| Compound | Symmetry | Method | Result |
|---|---|---|---|
| (NH4)2Nd2(CO3)(C2O4)3·2H2O | P-1 | r2SCAN+rVV10 | effective mass of holes in the [011̄] direction 1.5 m₀; effective mass of holes in a direction inclined at 21° to [11̄0] 9.7 m₀ |
| trigonal NbUPbO₆ | P3̄1c, No. 163 | r2SCAN+U | hole effective mass in the ab plane 18 m₀; c-axis hole effective mass 6.6 m₀ |
| orthorhombic Al₅O₃N₃ | Pmm2, No. 25 | DFT-r2SCAN | m_h* along a 0.92 m₀ |
| monoclinic AcSr₂NaTe₄ | P2/m, No. 10 | r2SCAN+rVV10 | effective mass of holes in a direction inclined at 11° to [101] 0.66 m₀; m_h* perpendicular to that direction 1.2 m₀ |
| reidite (ZrSiO4) | I41/a | DFT-r2SCAN | hole effective mass in the ab plane 1.6 m₀; c-axis hole effective mass 7.8 m₀ |
| orthorhombic ErBaLiS₃ | Cmcm, No. 63 | DFT-r2SCAN | c-axis hole effective mass 0.61 m₀; m_h* along a 1.3 m₀; m_h* (∥ b) 1.4 m₀ |
| TiP3O9 | Cc | r2SCAN+U | m_h at 4° to [001] 10 m₀ |
| orthorhombic Fe₂KS₃ | Cmcm, No. 63 | DFT-r2SCAN | c-axis hole effective mass 1.8 m₀; m_h* along a 7.7 m₀; m_h* (∥ b) 8.0 m₀ |
| rhombohedral CuRb₃S₂ | R3̄c, No. 167 | r2SCAN+rVV10 | hole effective mass in the ab plane 13 m₀; c-axis hole effective mass 15 m₀ |
| orthorhombic Ho₂SrS₄ | Pnma, No. 62 | DFT-r2SCAN | m_h* along a 0.50 m₀; c-axis hole effective mass 1.4 m₀; m_h* (∥ b) 2.5 m₀ |
| α-AlLi₃F₆ | - | DFT-r2SCAN | m_h* (∥ b) 3.7 m₀; c-axis hole effective mass 15 m₀; m_h* along a 17 m₀ |
| monoclinic AuRbCsAs | P2₁/m, No. 11 | r2SCAN+rVV10 | hole effective mass at 14° from the a axis 1.2 m₀; m_h* (∥ b) 1.7 m₀; hole mass 14° off the ab-plane normal 3.9 m₀ |
| Sr2MgSe3 | Pnma | r2SCAN+rVV10 | c-axis hole effective mass 0.50 m₀; m_h* along a 1.3 m₀; m_h* (∥ b) 2.3 m₀ |
| rhombohedral TiSc₃Mg₂S₈ | R3̄m, No. 166 | DFT-r2SCAN | hole effective mass in the ab plane 4.3 m₀; c-axis hole effective mass 4.8 m₀ |
| K3NaZn2Sn2 | Pm | DFT-r2SCAN | m_h at 15° to [001] 0.48 m₀; m_h* (∥ b) 0.99 m₀; hole effective mass m_h* at 15° from the (100) normal 3.6 m₀ |
| monoclinic CrY₂K₃Se₆ | C2/m, No. 12 | r2SCAN+rVV10 | hole effective mass at 2° from the a axis 0.60 m₀; m_h* (∥ b) 0.68 m₀; hole mass 2° off the ab-plane normal 3.8 m₀ |
| monoclinic ZnCuF₅ | C2/c, No. 15 | DFT-r2SCAN | hole effective mass along a* 0.96 m₀; m_h* (∥ b) 4.4 m₀; c-axis hole effective mass 12 m₀ |
| tetragonal ZnFr₂F₅ | P4/mmm, No. 123 | DFT-r2SCAN | c-axis hole effective mass 0.91 m₀ |
| monoclinic CaBaGeO₄ | P2₁/m, No. 11 | DFT-r2SCAN | m_h* (∥ b) 1.1 m₀; effective mass of holes in a direction inclined at 10° to [101] 22 m₀ |
| orthorhombic NpCrSc₂O₈ | Cmmm, No. 65 | DFT-r2SCAN | m_h* along a 12 m₀; m_h* (∥ b) 13 m₀; c-axis hole effective mass 20 m₀ |
| hexagonal V₆Ca₁₀O₂₅ | P6̄, No. 174 | DFT-r2SCAN | c-axis hole effective mass 12 m₀ |
| monoclinic CuYTe₂ | P2/m, No. 10 | r2SCAN+rVV10 | hole effective mass m_h* at 4° from the (100) normal 0.29 m₀; m_h* (∥ b) 0.54 m₀; m_h at 4° to [001] 0.59 m₀ |
| RbPaV2O7 | P4/mmm | DFT-r2SCAN | hole effective mass in the ab plane 5.2 m₀ |
| Ce2AsON | P3m1 | DFT-r2SCAN | hole effective mass in the ab plane 1.5 m₀; c-axis hole effective mass 6.3 m₀ |